Br⁺ fragment ion production via e⁻ + CCl2Br2 → CCl2Br + Br⁺ + 2e⁻ in the gas phase / ωB97M-V//ωB97X-D3(BJ) / minimum energy thermochemically required for the reaction at 0 K 13.91 eV
one added water molecule (whole or as two hydroxyls) in amorphous In-Ga oxide (In:Ga = 1:1), charge 0, as two hydroxyls, with O bonded to In at 2.16 Å, In at 2.16 Å, Ga at 2.17 Å, and O bonded to Ga at 2.09 Å, In at 2.18 Å / r²SCAN (remark: a learned potential made the glass) / harmonic frequency of the defect's highest localized mode with the host clamped 3688 cm-1 / average partial charge of that oxygen from Bader analysis -1.29 e
a free-standing (-111) film of 5 cation layers cut from monoclinic (P21/c) Hf0.5Zr0.5O2, Hf and Zr in alternate planes, with 4 H2O taken up on each face per 44 Å² cell / r²SCAN+rVV10 (remark: not checked against measurements; some molecules are loosely bound and turn easily; sensitive to the arrangement of H) / magnitude of the vacuum-level offset between the two faces 0.03 eV / ionisation energy minus that of the adsorbate-free film (taken from the bulk valence band edge, mean of both sides) -1.65 eV
bare Mo(110) slab, reaction Mo(CO)6 → Mo(CO)5* + CO* at a full inhibitor layer of C6H6 (bound by C6H6 → C6H5* + ½ H2; 2.6 per nm²), less one molecule per cell,, in-plane cell area 1.54 nm², pressure of the gas 10 Pa / transition-state theory on optB88-vdW//r²SCAN+rVV10 (remark: not checked against measurements; no saddle was found; the products lie above the transition state; with estimated vibrations) / log10(r_fwd / s⁻¹) per site at 250 °C, reverse reaction neglected 4.2
coherent, periodic (001) multilayer of perovskite-phase SrTiO3 and SrZrO3, 1 and 1 cation planes in turn, stress-free, space group Pc, pseudocubic axes a ≤ b, single domain at 0 K and fixed strain / LDA (remark: the same calculation in r2SCAN+rVV10 missed its lab check; the cell is polar, so this may be a frozen ferroelectric's response; its symmetry isn't settled; omits the quantum motion that keeps real SrTiO3 non-polar) / minimum principal static relative permittivity 41.5 / intermediate principal static dielectric constant 60.6 / lower bound on the highest principal static permittivity 55
Si-I, diffusion of the Ga_Si-V_Si complex, path: the lowest for long-range travel, charge 0 / HSE / migration barrier 1.53 eV
gas-phase reaction AlH3(NEtMe2) + HF → AlH2F(NEtMe2) + H2 / transition-state theory on PBE0-D3(BJ) (remark: not checked against measurements; the reactants first form a complex; the barrier from the reactants' complex may be much higher) / log10 k_eff (s⁻¹) per molecule at 100 Pa co-reactant pressure and 200 °C 2.9 / log10 k_eff (s⁻¹) per molecule at 100 Pa co-reactant pressure and 300 °C 2.8 / log10 k_eff (s⁻¹) per molecule at 100 Pa co-reactant pressure and 400 °C 2.7
amorphous SiO2 with 4.1 OH per nm², reaction [C4H10O2Si]H* + HfCp(NMe2)3 → [C4H10O2Si]Hf(C5H5)(NMe2)2* + HNMe2 (HfCp(NMe2)3 = (cyclopentadienyl)tris(dimethylamido)hafnium) at a full inhibitor layer of butyltrihydroxysilane (bound by Si(nBu)(OH)3 + H* → SiC4H11O2* + H2O; 2.8 per nm²), 1.45 nm² cell, gas at 10 Pa / transition-state theory on optB88-vdW//r²SCAN+rVV10 (remark: not checked against measurements; from a constrained structure, not a true saddle; one patch of a glass that a learned potential made; the slab has a lower form; the true top may be higher; with estimated vibrations) / base-10 logarithm of the per-site net rate in s⁻¹ at 150 °C, assuming no competing reactions 1.3 / base-10 logarithm of the per-site net rate in s⁻¹ at 250 °C, assuming no competing reactions 0.2 / base-10 logarithm of the per-site net rate in s⁻¹ at 350 °C, assuming no competing reactions -0.7
gas-phase reaction Cu(acac)2 → Cu(acac) + acac, acac: acetylacetonate / a collision-limit estimate on ωB97M(2)//PBE0-D3(BJ) with Lindemann falloff (remark: not checked against measurements) / decadic logarithm of the maximum rate coefficient in s⁻¹ at 300 °C in 100 Pa of N2 -4.3
Re(0001) with 1.0 Cl per nm² on its terrace, etch step *ReCl2 + *Cl → ReCl3(g) (the Re is an adatom, and takes Cl from the terrace), 1.05 nm² cell / RPBE//r²SCAN+rVV10 (remark: not checked against measurements) / E_rxn to the adsorbed product state 0.93 eV
ZB InP, Mn_In, charge state -1, 5 unpaired electrons, free-carrier scattering neglected, defect concentration 1 × 10²⁰ cm⁻³, T = 300 K, RTA / r²SCAN + T-matrix and Boltzmann transport (remark: this method missed its lab check on dopants that give free carriers; the defect's scattering is probably a little low; leaves out scattering by the defect's spin or reorientation; the change in the bonds probably reaches beyond the atoms calculated) / upper cutoff frequency for 50% of the cumulative phonon thermal conductivity 1.3 THz / mean free path below which phonons carry 50% of the heat 530 nm
La/F co-substituted rutile TiO2 (1 Ti-site La and 1 O-site F per 8 f.u.), minimum-energy configuration among those examined, no residual stress, sp. gr. P1, rutile parent-cell axes (a ≤ b) / r²SCAN+rVV10 (remark: not checked against measurements; the rutile cell is partly reconstructed) / a-axis lattice constant 4.931 Å / lattice parameter b 4.949 Å / unit-cell edge length c 2.983 Å / V/Z 35.93 Å³ / largest departure of a unit-cell angle from 90° 9.2 deg